First-principles data

r²SCAN predicts that Cl substituting for Se (3-fold site) in SrMo6Se8 [R-3] (1 in 16) has a N(E) within ~0.4 eV of EF of 0.361 states/eV per atom. GGA-PBEsol predicts that Ir at the Ru position (Ir_{Ru}) in Sc4RuPd3 [P4/mmm, No. 123] (substitution level 1/4) has a N(E) within ~0.4 eV of EF of 0.561 states/eV per atom. r²SCAN predicts that the neutral Sn vacancy (V_{Sn}) in CaSnN2 [R-3m, No. 166] (28-atom cell, chemical potentials of the pure elements) has an E_form of 7.25 eV. PET-MAD-S 1.6 (machine-learned potential) predicts that W substituting for Ta in HfZrTa2Ge2 [I4mm] (1 in 10) has a ΔE_sub of 0.50 eV. HSE06 gives Ta5Mo4Pt [P4/mmm, No. 123] a N(E) within ~0.2 eV of EF of 0.481 states/eV per atom. MACE-MPA-0 (machine-learned potential) gives a neutral C interstitial (C_{i}) in SnSi6C7 [R3, No. 146] (28-atom cell, chemical potentials of the pure elements) an E_form of 3.84 eV. HISS predicts that the neutral O vacancy (V_{O}) (site 5 of 6) in a sheet of HBiSe2O6 (30-atom simulation cell) (remark: doubtful) has a CBM depth below vacuum of 2.02 eV. HISS gives AuAlSeS [Cm, No. 8] an atomic volume of 20.9 Å3/atom. HSE12s gives WPd4 [R-3m, No. 166] a N(E) within ~0.4 eV of EF of 0.823 states/eV per atom. HSE06 gives Al at the Ge position (Al_{Ge}) (site 3 of 3) in LiCo6Ge6 [P-31m, No. 162] (substitution level 1/18) a N(E) within ~0.4 eV of EF of 0.278 states/eV per atom. PBEsol+DMFT predicts that FeCoAu4 [Pm, No. 6] has a largest long-lived d-shell local moment in the paramagnetic state of 2.714 μB and a largest instantaneous d-electron local moment of 2.833 μB. HSE12s gives the (10-10) surface of β-Cr2N [P-31m] (12.3 Å film) (remark: doubtful: the cells may be in different spin or electronic states, so their differences needn't come from the stated change) a N(E) within ~0.2 eV of EF of 0.348 states/eV per atom. MACE-MPA-0 (machine-learned potential) predicts that Ba2SnSiS6 [C2, No. 5] has an E_f of -1.19 eV/atom. As measured, bulk Ni3Si (Pm-3m) has a band gap of 0 eV (metallic, no gap). HSE06 gives the (311) surface of Ni3Si [Pm-3m] (5.2 Å film) a calculated E_gap of 0.00 eV. HSEsol predicts that a neutral Pd-on-Zn antisite in La5Pd5Zn2 [C2/m] (36-atom cell) has a N(E) within ~0.4 eV of EF of 0.521 states/eV per atom. HSE12s predicts that a (100)-oriented orthorhombic LuFeO3 surface [Pnma, No. 62] (film 8.3 angstroms in thickness) has a largest local magnetic moment (spin contribution) of 4.271 μB. r²SCAN gives Nb3VAs4Te4 [C2, No. 5] a calculated E_gap of 0.00 eV. r2SCAN+rVV10+SOC gives La2PbI2 [R-3m, No. 166] an E_f of -1.55 eV/atom. r2SCAN+SOC predicts that Nb substituting for Zr in AlB2-type ZrB2 [P6/mmm] (1 in 8) has a N(E) within ~0.4 eV of EF of 0.144 states/eV per atom. r2SCAN+rVV10 gives the (010) surface of ZrTaC2 [Pmmn] (4.6 Å film) a workfunction of 3.06 eV. r²SCAN predicts that RuB [I41md] has a length of lattice vector a of 2.838 Å, a c of 10.08 Å, a density of 9.152 g/cm³, an average nearest-neighbor distance of 2.170 Å and a separation of the closest pair of atoms of 2.170 Å. r2SCAN+rVV10 gives D022 TaPd3 [I4/mmm] a N(E) within ~0.4 eV of EF of 0.361 states/eV per atom. r²SCAN gives a (110)-oriented Ti2RuRh surface [Fm-3m, No. 225] (film 10.8 angstroms in thickness) an average nearest-neighbor distance of 2.585 Å, a film thickness (nucleus to nucleus) of 8.877 Å and a separation of the closest pair of atoms of 2.470 Å. MACE-MPA-0 (machine-learned potential) predicts that Mn6BSi2 [P-62m, No. 189] has a K0 of 141 GPa.